Computed values

crystal & space group & case & method & remark & a_iso(¹¹⁹Sn) [MHz] & ¹¹⁹Sn dipolar hyperfine coupling T (A∥ = a_iso + 2T) [MHz] \\
\hline
rutile SnO2 & P42/mnm & In on Sn's site next to In on Sn's site, charge +1, spin 3/2, about C1 symmetry, nucleus: Sn with 6 O at 2.01 to 2.17 Å, 3.79 Å from the atom with the most spin & r2SCAN on HSE06 geometries & a lower, rearranged state exists; a state with opposed spins is lower; the ground state is unsure; the isotropic part lacks core polarization & 45.2 & 1.70 \\